{"formula": "B2 RhAl(110)", "case": "4.2 Å film", "xc": "DFT (PBE)", "near-Fermi-level density of states (DOS, window half-width ≈ 0.2 eV) [states/eV per atom]": 0.612}
{"formula": "LaYO3", "sg": "No. 164", "case": "point defect F(O) (next to 4 Y), 16.7% F", "xc": "DFT (r2SCAN)", "remark": "doubtful", "net spin magnetisation per cell [μ_B]": 0.225, "largest local magnetic moment (spin contribution) [μ_B]": 0.033}